DFT results

| crystal | symmetry | system | method | remark | result | measured |
|---|---|---|---|---|---|---|
| TaW₆Mo | P4/mmm | neutral antisite W on the Mo sublattice, 32-atom cell | r²SCAN | - | DOS near EF (about ±0.4 eV) 0.378 states/eV per atom | - |
| BaCuSn₃ | I4mm | - | MACE-MPA-0 (machine-learned potential) | - | frequency of the lowest Γ-point optical mode (negative values denote imaginary frequencies) 57.89 cm^-1 | - |
| Au₆In₃Sb₂ | P2₁/c | - | OFR2 | - | DOS near EF (about ±0.4 eV) 0.331 states/eV per atom | - |
| BaIrO₃ (barium iridium trioxide) | P6₃mc | (101̄0) surface plane, 14.8 Å film | HSEsol | - | theoretical VBM–CBM gap 0.0 eV | bulk BaIrO3 (9R, C2/m): optical gap 0.15 eV (single crystal, approximate, gap opening below the 180 K magnetic transition) |
| HgZnSSe | P222₁ | (110) surface plane, 4.1 Å film | WC | doubtful: it includes the strain energy of another functional's geometry | surface energy per unit area 0.2 J m⁻² | - |
| AgSnCrSe₃ | Cmcm | (110) surface plane, 10.8 Å film | PBEsol | - | surface energy per unit area 0.5 J m⁻² | - |
| Y₈P₃Te₄Se | R3̄m | Lu atom occupying an Y lattice site (next to 3 P and 3 Te), 1 in 16 | HISS | - | DOS near EF (about ±0.4 eV) 0.302 states/eV per atom | - |
| Sr₃CaPd₄Cu₂Ge₆ | Cm | - | PET-OMat-S (machine-learned potential) | - | B0 63 GPa | - |